DFT results

r2SCAN + T-matrix and Boltzmann transport gives a sodium-on-boron substitution (Na_B) in BN (boron nitride) in F-43m (charge +1, 3 unpaired electrons, no free-carrier scattering, 1e20 defects/cm³) (remark: this method missed its lab check on dopants that give free carriers; the defect's scattering is probably a little low; leaves out scattering by the defect's spin or reorientation) a mean defect-induced phonon scattering rate at 3 THz of 2.4 ns⁻¹, a mean defect-induced phonon scattering rate at 4 THz of 18 ns⁻¹, a mean defect-induced phonon scattering rate at 6 THz of 470 ns⁻¹, a mean defect-induced phonon scattering rate at 8 THz of 55 ns⁻¹, a mean defect-induced phonon scattering rate at 12 THz of 77 ns⁻¹ and a mean defect-induced phonon scattering rate at 16 THz of 130 ns⁻¹. LAK on r2SCAN geometries gives a Ga atom (bonded to 4 O at 1.84 to 1.88 Å) in amorphous In-Ga-Zn oxide (In:Ga:Zn = 3:1:2) (defect-free, quenched sample 3) (remark: such values missed their lab check; a learned potential made the glass) a ⁷¹Ga quadrupole coupling constant (C_Q) of 14.4 MHz.